triclinic AgSrI3Br3 (P1, #1)
functional: rev-vdW-DF2
remark: doubtful: it includes the strain energy of another functional's geometry
formation energy referenced to the P-1 phases of SrAgBr6 and SrAgI6: -8.310 meV per atom